First-principles data

At the r2SCAN+rVV10 level, one Ar atom in densified amorphous SiO2 (at one cell's bottleneck, in a ring of 7 Si and 7 O atoms, centred 1.83 Å from the nearest atom of the undisturbed glass, closest contact Ar to O 2.43 Å, at the transition state) (remark: the glass is a bond-switching model) shows a highest harmonic frequency of the guest (host atoms fixed) of 310 1/cm and a 2nd highest guest harmonic frequency in the frozen-host approximation of 260 1/cm.
According to r2SCAN+rVV10, one He atom in hydrogen-free silicon oxycarbide glass with 9 atomic percent carbon (simulated as Si42C10O64) (at one cell's bottleneck, in a ring of 6 Si, 1 C and 5 O atoms, centred 1.78 Å from the nearest atom of the undisturbed glass, closest contact He to O 2.16 Å, at the transition state) (remark: the glass is a bond-switching model) has a highest harmonic frequency of the guest (host atoms fixed) of 590 1/cm and a 2nd highest guest harmonic frequency in the frozen-host approximation of 450 1/cm.
At the r2SCAN+rVV10 level, one CH4 molecule in porous OSG (SiCOH) with CH3/Si = 2/3 (Si27C18O45H54 cell) (at one cell's lowest site, centred 2.91 Å from the nearest atom of the undisturbed glass, closest contact H to H 2.51 Å, at rest) (remark: the glass is a bond-switching model) shows a 7th highest harmonic frequency of the guest (host atoms fixed) of 1320 1/cm, a 8th highest harmonic frequency of the guest (host atoms fixed) of 1310 1/cm, a 9th highest harmonic frequency of the guest (host atoms fixed) of 1300 1/cm, a 10th highest harmonic frequency of the guest (host atoms fixed) of 140 1/cm, a 11th highest harmonic frequency of the guest (host atoms fixed) of 130 1/cm and a 12th highest harmonic frequency of the guest (host atoms fixed) of 100 1/cm.
According to r2SCAN+rVV10, one Kr atom in hydrogenated amorphous SiCN with 39 atomic percent hydrogen (simulated as Si36N22C28H54) (at one cell's lowest site, centred 2.97 Å from the nearest atom of the undisturbed glass, closest contact Kr to H 2.97 Å, at rest) (remark: the glass is a bond-switching model) has a highest harmonic frequency of the guest (host atoms fixed) of 40 1/cm, a 2nd highest guest harmonic frequency in the frozen-host approximation of 40 1/cm and an ω_harm of the guest (3rd highest mode, fixed host) of 10 1/cm.